Simulation summary

| crystal | space group | functional | result |
|---|---|---|---|
| Ag3Bi3ZrS8 | R-3m | r²SCAN | shortest Zr–S distance 2.60 Å; shortest Ag–S distance 2.75 Å; shortest Bi–S distance 2.82 Å |
| SrMnPdAs2 | I-4m2 | r²SCAN | principal component of the electric field gradient at the strontium site -0.66 ×10²¹ V/m²; quadrupole asymmetry parameter for strontium 0.00; Sr quadrupolar coupling magnitude 4.84 MHz; highest Sr NQR frequency 0.806 MHz; principal component of the electric field gradient at the manganese site -1.74 ×10²¹ V/m²; quadrupole asymmetry parameter for manganese 0.97 |
| chalcopyrite Ga0.5Al0.5As | - | r²SCAN | quadrupole asymmetry parameter for arsenic 0.94; As quadrupolar coupling magnitude 36.0 MHz; highest As NQR frequency 20.5 MHz |
| Tl2BiScS4 | P2/m | r²SCAN+rVV10 | effective mass of electrons 0.27 mₑ |
| Li2MgTeSe4 | Imma | r²SCAN | shortest Mg–Se distance 2.75 Å; shortest Li–Se distance 2.77 Å; shortest Te–Se distance 2.78 Å |
| Ca4NiZn3 | Pmm2 | r²SCAN | imaginary part of the interband dielectric function at 3 eV 4.8; imaginary part of the interband dielectric function at 5 eV 2.9 |
| In2GaSn3 | C2/m | r²SCAN | energy width ΔE of the hyperbolic window 0.00 eV; average interband ε₂ between 800 and 2500 nm 69 |
| β′-LZP | - | r²SCAN with spin–orbit coupling | r²SCAN bandgap including SOC 5.07 eV |
| TiVO4 | P1 | r²SCAN+U shifted to the HSE06 gap | refractive index in the long-wavelength limit 2.35; high-frequency dielectric constant 5.51; index of refraction n for 589 nm light 2.53; long-wavelength refractive-index anisotropy 0.203; birefringence at 589 nm 0.334; threshold energy for direct absorption of 1 per micrometer 2.28 eV |
| Ca2Pd4AlSn3 | P-4m2 | r²SCAN | average Bader charge of Ca 1.44 e; average Bader charge of Pd -1.16 e; average Bader charge of Al 1.34 e; average Bader charge of Sn 0.14 e |
| AgMnCl4 | C2/c | r²SCAN+U+rVV10 | 4d orbital population per Ag atom (occupied states) 9.9; centroid of the occupied Ag 4d PDOS (E_VBM = 0) -1.86 eV; 3d orbital population per Mn atom (occupied states) 5.1; centroid of the occupied Mn 3d PDOS (E_VBM = 0) -4.37 eV; 3p orbital population per Cl atom (occupied states) 5.5; centroid of the occupied Cl 3p PDOS (E_VBM = 0) -2.97 eV |
| SrCaRhCu | Amm2 | r²SCAN | elastic constant C11 71.4 GPa; elastic constant C12 21.5 GPa; elastic constant C13 33.9 GPa; elastic constant C22 62.0 GPa; elastic constant C23 29.7 GPa; elastic constant C33 55.4 GPa |
| Sr4PbSe5 | I4/m | r²SCAN+rVV10 | convex hull distance ΔE_hull 4 meV atom⁻¹; cohesion energy 4.48 eV atom⁻¹; calculated density 5.24 g/cc; energy of formation including the spin-orbit interaction -2.017 eV atom⁻¹ |
| Nb2Ru3Ga | P4/mmm | r²SCAN | imaginary part of the interband dielectric function at 3 eV 30; imaginary part of the interband dielectric function at 5 eV 15 |
| KCa2Ta3O10 | P4/mmm | r²SCAN | ΔHf -3.13 eV atom⁻¹ |
| Sr2AuAs | R-3m | r²SCAN+rVV10 shifted to the HSE06 gap | real part of the refractive index at 589 nm with the electric field perpendicular to c 3.80; refractive index at 589 nm for light polarized along c 3.97 |
| Ra2LuTaO6 | Fm-3m | r²SCAN | ΔE(VB1–VB2) 0.00 eV |
| CuAu3Ga | P-1 | r²SCAN | elastic constant C45 5.0 GPa; elastic constant C46 -0.8 GPa; elastic constant C56 1.0 GPa |
| HfZrBiP | P-6m2 | r²SCAN | ΔHf -1.02 eV atom⁻¹ |
| VNi4Ga | C2/m | r²SCAN | average Bader charge of V 1.12 e; average Bader charge of Ni -0.33 e; average Bader charge of Ga 0.21 e |
| MnHf3Se8 | R-3m | r²SCAN+rVV10 | atomic volume 24.8 Å³/atom |
| Cs6AtBr5 | C2/m | r²SCAN+rVV10 shifted to the HSE06 gap | refractive index in the long-wavelength limit 1.65; high-frequency dielectric constant 2.74; index of refraction n for 589 nm light 1.68; long-wavelength refractive-index anisotropy 0.001; birefringence at 589 nm 0.001; Abbe value 32 |
| BaAg2ZnF6 | P21/c | r²SCAN | electron effective mass mn* (density of states) 0.50 mₑ; CB effective density of states at room temperature 8.8e+18 cm^-3; energy separation to the next conduction band 2.03 eV; mh* 7.7 mₑ; density-of-states mass md* for holes 8.7 mₑ; Nv at room temperature 6.4e+20 cm^-3 |
| Ti2Ir3In2 | R-3m | r²SCAN | imaginary part of the interband dielectric function at 0.5 eV 27; imaginary part of the interband dielectric function at 0.75 eV 22; imaginary part of the interband dielectric function at 1 eV 21; imaginary part of the interband dielectric function at 1.25 eV 17; imaginary part of the interband dielectric function at 1.5 eV 15; imaginary part of the interband dielectric function at 2 eV 17 |